r2SCAN+rVV10 with HSE06 band edges predicts that a Nb atom occupying an Al lattice site (Nb_Al) in GaAlSb2 [P-4m2, tetragonal] (an ordered alloy, in the growth that favours it most, with chemical potentials relative to the elements of -0.81 eV for Nb and -0.37 eV for Al) (remark: not checked against measurements) has a formation energy with Fermi level at valence band top (charge +1) of 2.50 eV, a formation energy with Fermi level at valence band top (charge 0) of 2.60 eV, a formation energy with Fermi level at valence band top (charge -2) of 5.75 eV, a formation energy with Fermi level at valence band top (charge -3) of 6.88 eV and a formation energy with Fermi level in mid gap of 2.60 eV.

TASK gives interstitial titanium close to the interface of SiO2 with the (001) face of silicon (model 2) (1.0 Å into the Si from interface 1, bonded to 3 O + 1 Si at charge +2, bonded to 3 O + 1 Si at charge -1) (remark: one site in one model; one charge is only metastable; not converged with the cell's size) a transition level above valence band of Si (+2/+1) of -1.13 eV.

PBEsol on HSE06 geometries predicts that Cd on Ga's site next to Fe on Ga's site in wurtzite GaN [P63mc] (charge -1, spin 5/2, about Cs symmetry, nucleus: Ga with 4 N at 1.94 to 1.95 Å, 3.17 Å from the atom with the most spin, mean of 2 alike, the lower in isotropic coupling's size of 2 such) has a quadrupole coupling eQVzz/h of ⁶⁹Ga of 2.44 MHz and a net spin on the atom (in its Voronoi cell) of 0.012 electrons.

hybrid DFT (HSE06) gives a Si vacancy close to the SiO2/strained Si0.5Ge0.5(001) interface (in-plane lattice constant of Si) (4.9 Å into the Si0.5Ge0.5 from interface 1, at a site bonded to 2 Ge + 2 Si) (remark: one site in one model; the defect moves or rebonds away from this site; this method missed its lab check) an isotropic Ge-73 hyperfine coupling of the atom with the most spin (charge state -3) of -274.3 MHz.

HISS gives the In_P point defect near the Al2O3/In-terminated InP(001) heterointerface (4.7 Å into the InP from interface 2, the lower cation-terminated (001) face of InP against Al2O3, at a site bonded to 4 In) (remark: one site in one model; includes a wider rearrangement of the stack; not converged with the cell's size; the same calculation in HSE06 missed its lab check) a transition level above valence band of InP (+4/+3) of 0.35 eV and a transition level above valence band of InP (+3/+2) of 0.51 eV.

G0W0@ωB97X-D3(BJ)//ωB97X-D3(BJ) gives gaseous SeCl(OiPr) (name: chloro(isopropoxo)selenium) a binding energy of occupied level 1 (counted from the highest, with levels of like energy grouped) of 8.9 eV, a binding energy of occupied level 2 (counted from the highest, with levels of like energy grouped) of 11.0 eV, a binding energy of occupied level 3 (counted from the highest, with levels of like energy grouped) of 11.6 eV, a binding energy of occupied level 4 (counted from the highest, with levels of like energy grouped) of 12.3 eV, a binding energy of occupied level 5 (counted from the highest, with levels of like energy grouped) of 12.4 eV and a binding energy of occupied level 6 (counted from the highest, with levels of like energy grouped) of 13.1 eV.

PBE0-D3(BJ) on r2SCAN+rVV10 geometries predicts that the reaction Sn-O + HBr → Sn-Br + H-O of one molecule with one Sn-O bond in SnO2 glass (at one 2.23 Å bond picked for a low transition state, with the attacked Sn bonded to 6 O, and the leaving O to 3 Sn at angles of 99° and 147° to the bond) (remark: the same calculation in r2SCAN+rVV10 missed its lab check on reaction energies; a learned potential made the glass; other bonds change too; the search is unsure in glasses with a metal; the molecule splits at another bond first; the energy may include a settling of the glass) has a reaction energy (from the free gas and the empty glass, negative if favourable) of 0.39 eV.

PBE0-D3(BJ) on r2SCAN+rVV10 geometries gives the reaction Sn-O + NH3 → Sn-NH2 + H-O of one molecule with one Sn-O bond in amorphous ZnSnO3 (lowest found in a search over such bonds) (remark: barely checked against measurements; a learned potential made the glass; probably about 0.2 eV too low, to judge by coupled cluster on molecules; the search is unsure in glasses with a metal; the attacked bond doesn't fully break; includes a lasting rearrangement of the glass; a higher saddle may lie on the way) a transition-state energy (relative to the free gas and the empty glass) of 1.06 eV.

r2SCAN+rVV10//rev-vdW-DF2 gives the CH2CHCH/Ir(100) adsorption system (remark: the same calculation in rev-vdW-DF2 missed its lab check) a formation energy (against CH4(g) and H2(g)) of 1.56 eV.

DD-r2SCAN predicts that interstitial Fe in monoclinic HfO2 [P21/c] (net spin 3 μB at charge +1 and 2 μB at charge 0) (remark: the carrier changes its orbital on the way; one vibration describes it poorly; from an extrapolated curve; such barriers missed their lab check, and real ones can be far lower) has a classical capture barrier from the configuration-coordinate curves (electron capture at charge +1) of 0.00 eV and a Marcus capture barrier (electron capture at charge +1) of 0.00 eV.

HSE06 on r2SCAN geometries gives a Zn atom (bonded to 4 O; 3.40 Å from the defect) at an O vacancy (charge +2; the missing O was bonded to 1 Ga and 2 Zn; nearest metals Zn at 1.9 Å, Ga at 2.4 Å, Zn at 2.4 Å, Ga at 2.7 Å and Zn at 2.8 Å) in amorphous Ga-Zn oxide (Ga:Zn = 1:1) (remark: such values missed their lab check; a learned potential made the glass) a quadrupole coupling C_Q of ⁶⁷Zn of -19.7 MHz.

rev-vdW-DF2 gives the reaction Al(N(CH3)2)3* + Ni(tmeda)Cl2* → Al(N(CH3)2)3Cl* + Ni(tmeda)Cl* on Al-terminated Ni2Al3(10-11) (tmeda: tetramethylethylenediamine) (remark: this method missed its lab check; only an estimate, as no saddle converged) an activation barrier from the separately adsorbed reactants of 4.39 eV.

hybrid DFT (HSE06) gives a substitutional Si at the Ga dangling-bond site (three N neighbours) near the interface between SiO2 and the polar faces of Al0.25Ga0.75N (0.5 Å into the Al0.25Ga0.75N from interface 1, the metal face, (0001), of Al0.25Ga0.75N against SiO2) (remark: one site in one model; the defect moves or rebonds away from this site) a net spin moment (charge state -2) of 0.00 μB, a length of the Si atom's shortest bond, to N (charge state -2) of 1.814 Å and an intrinsic atomic orbital (IAO) charge of the Si atom (charge state -2) of 0.72 e.

r2SCAN molecular dynamics gives one impact of a neutral 25 eV Ne atom on clean β-Si3N4 (0001) surface after reconstruction (incident along the normal, aimed at a point 0.1 Å from the highest Si atom, on a line that passes 0.10 Å from Si 0.6 Å below the top and 1.66 Å from N at the top, slab at 0 K) (remark: not checked against measurements; one trajectory, not a mean) a number of the slab's bonds left broken of 0.00.

a mean-field microkinetic model on optB88-vdW//rev-vdW-DF2 (worse than guessing on published processes) gives thermal ALD of Cu on Cu(111) from Cu(hfac)(cod), then N2O (doses: 10 Pa for 2 s then 100 Pa for 10 s, with 5 s purges, cod: 1,5-cyclooctadiene, hfac: hexafluoroacetylacetonate) (remark: this model missed its lab check; the precursor already loosens a ligand as it lands; the model has no sink for the precursor's carbon, so any that stays limits growth; saturation is unsure, as dense layers rebuild the surface; no growth of Cu, with solid C favoured; that may be false, as this functional puts deposition too far uphill) a net Cu growth per cycle (100 °C) of 0.00 atoms/nm² and a net Cu growth per cycle (200 °C) of 0.00 atoms/nm².

optB88-vdW//rev-vdW-DF2 gives the reaction Ru(CH2CHCHCH2)(PhEt)* → Ru(CH2CHCHCH2)* + PhEt* on Ru(0001) precovered with 7.5 CO per nm² (1.59 nm² cell, PhEt: ethylbenzene) (remark: the same calculation in rev-vdW-DF2 missed its lab check on clean surfaces' barriers; an adsorbate's ring lies on the surface, and has nearly left its metal; an adsorbed state may be short-lived) an activation barrier from the adsorbed reactant of 0.52 eV.

transition-state theory on PBEsol with r2SCAN+rVV10's prefactor predicts that a single H adatom on Re(0001) (remark: the same calculation in r2SCAN+rVV10 missed its lab check on barriers) has a rate per path of hopping in the easiest direction (25 °C) of 5.6e+09 s⁻¹, a rate per path of hopping in the easiest direction (100 °C) of 2.8e+10 s⁻¹, a rate per path of hopping in the easiest direction (250 °C) of 1.8e+11 s⁻¹ and a rate per path of hopping in the easiest direction (400 °C) of 5e+11 s⁻¹.

rev-vdW-DF2 gives NiCp(NO) adsorbed on Si-terminated NiSi2(111) precovered with 5.2 CH3 per nm² (1.15 nm² cell) (remark: this method missed its lab check on clean surfaces) an adsorption energy (negative if bound) of -1.00 eV and a change in adsorption energy from the clean surface (positive if weaker) of 0.54 eV.

TASK on r2SCAN geometries gives N-substituted GaSb (F-43m, 3.12% N occupancy on the Sb site, 5.5×10²⁰ cm⁻³) (periodic array of neutral dopants, at the undoped r2SCAN+rVV10 lattice, no spin-orbit coupling) (remark: not checked against measurements) an energy of the conduction valley at L relative to the band edge (undoped host) of 0.225 eV and an energy of the conduction valley at 0.81 of the way from Γ to X relative to the band edge (undoped host) of 0.684 eV.

DFT-PBEsol gives Ta- and N-doped o-Hf0.5Zr0.5O2 (Pca2₁), Ta on 12.5% of cation sites and N on 6.25% of anion sites (stress-free, one quasi-random Hf14Zr14Ta4O60N4 cell) a mean static permittivity (at fixed strain) of 25.7, a static permittivity along the long axis a (at fixed strain) of 22.8, a static permittivity along b (at fixed strain) of 27.7 and a static permittivity along the polar axis c (at fixed strain) of 26.8.

optB88-vdW//rev-vdW-DF2 predicts that CHOH coadsorbed with acac on Rh(111) (acac preadsorbed at 1.9 nm⁻²) (1.57 nm² cell, acac: acetylacetonate) (remark: the same calculation in rev-vdW-DF2 missed its lab check on clean surfaces; the clean surface's cell may differ in width) has a change in adsorption energy from the clean surface (positive if weaker) of -0.14 eV.

PBEsol on HSE06 geometries gives a W atom occupying a Hf lattice site (W_Hf) in HfZrO4 (hafnium zirconate) [Pc, monoclinic] (polar orthorhombic phase, Hf and Zr in alternate (001) planes, charge -2, spin 1, about C1 symmetry, nucleus: Zr with 7 O at 2.04 to 2.27 Å, 3.42 Å from the atom with the most spin) (remark: not checked against measurements; this charge is never the stable one) a quadrupole coupling eQVzz/h of ⁹¹Zr of 18.6 MHz.

DD-RSH-CAM predicts that Nb on Cd's site in Mg3CdTe4 [P-43m] (an ordered alloy) (remark: spin-orbit coupling matters here, and is left out; less sure for a partly filled d or f shell) has a transition level above valence band (+1/0) of 2.09 eV and a transition level below conduction band (+1/0) of 1.27 eV.

LAK on r2SCAN geometries gives an O atom (bonded to 1 In and 2 Ga; 3.30 Å from the defect) at interstitial H (charge -1; as H on metal; nearest metals Ga at 1.5 Å, Ga at 2.4 Å, Ga at 2.8 Å, Ga at 3.1 Å and Ga at 3.3 Å) in amorphous 2:3:1 indium-gallium-zinc oxide (remark: such values missed their lab check; a learned potential made the glass; usually not the lowest form at this charge; includes a lasting rearrangement of the glass) a quadrupole coupling C_Q of ¹⁷O of -4.94 MHz.